Calculated properties

Tl₂Fe₃S₄ [C2/m] | PBEsol | N(E) within ~0.4 eV of EF 0.712 states/eV per atom
RuCo₂PtAl₄ [Cmmm], neutral Al on the Ru site, supercell size: 32 atoms | r²SCAN | N(E) within ~0.4 eV of EF 0.262 states/eV per atom | spin polarisation in the vicinity of the Fermi level 29.25 % | net spin magnetic moment per cell 4.242 μB | maximum spin magnetic moment on a single atom 0.772 μB
TaWN [P31m], neutral vacancy on the N sublattice (site 2 of 2), supercell size: 27 atoms | HSE06 | N(E) within ~0.4 eV of EF 0.396 states/eV per atom
Zr5Ge3 [Fmmm], neutral H interstitial, 32-atom cell | LDA | N(E) within ~0.4 eV of EF 0.879 states/eV per atom
PdSeS [P3m1], Cl at the S position, 1 of 9 replaced | rev-vdW-DF2 | N(E) within ~0.4 eV of EF 0.411 states/eV per atom
Ge4SiC [I-4m2], Ga substituting for Ge (next to 2 C and 2 Ge), 1 in 20 | LDA | N(E) within ~0.4 eV of EF 0.126 states/eV per atom
MnAu4Zn3 [P4/mmm] | PBEsol (remark: not the ground state) | N(E) within ~0.4 eV of EF 0.337 states/eV per atom | spin polarisation in the vicinity of the Fermi level -19.22 % | maximum spin magnetic moment on a single atom 3.787 μB
YAg₇Al₅ [C2], neutral vacancy on the Ag sublattice (next to 5 Ag, 5 Al and 2 Y), supercell size: 26 atoms | LDA | N(E) within ~0.4 eV of EF 0.330 states/eV per atom
MgY3Co8 [R3m] | PBEsol | N(E) within ~0.4 eV of EF 1.205 states/eV per atom | spin polarisation in the vicinity of the Fermi level -51.06 % | maximum spin magnetic moment on a single atom 1.213 μB
PdGeTe [P2₁3] | HSE06 | N(E) within ~0.4 eV of EF 0.242 states/eV per atom
Ca₂ZnGa₃Al₄ [P-4m2], Sn at the Ga position (4-fold site), 1 of 12 replaced | PBEsol | N(E) within ~0.4 eV of EF 0.258 states/eV per atom
BaPd₃Ga₄ [P4/mmm], neutral native Ba interstitial, supercell size: 32 atoms | HISS | N(E) within ~0.4 eV of EF 0.355 states/eV per atom